Simulation summary

DFT-PBEsol gives Mg4S2TeSe [Pm] a density of 2.959 g/cm³, a mean distance to the nearest neighbour of 2.502 Å, a lattice constant a of 6.751 Å, a lattice constant b of 4.204 Å, a lattice constant c of 14.55 Å and a β of the conventional cell of 90.04 °. DFT-PBE predicts that Cd4Se3S [P-43m] has a density of 5.171 g/cm³, a mean distance to the nearest neighbour of 2.624 Å, a lattice constant a of 6.134 Å, a mean distance from S to its 4 nearest neighbours of 2.592 Å and a mean distance from Se to its 4 nearest neighbours of 2.678 Å. DFT-PBEsol predicts that SnSi2Ge3 [Cmc2_1] has a density of 4.663 g/cm³, a mean distance to the nearest neighbour of 2.432 Å, a lattice constant a of 12.07 Å, a lattice constant b of 6.976 Å, a lattice constant c of 6.642 Å and a mean distance from Si to its 4 nearest neighbours of 2.401 Å. DFT-PBE gives chalcopyrite BeSiAs2 [I-42d] a density of 4.009 g/cm³, a mean distance to the nearest neighbour of 2.296 Å, a lattice constant a of 5.371 Å, a lattice constant c of 10.73 Å and a mean distance from Si to its 4 nearest neighbours of 2.388 Å.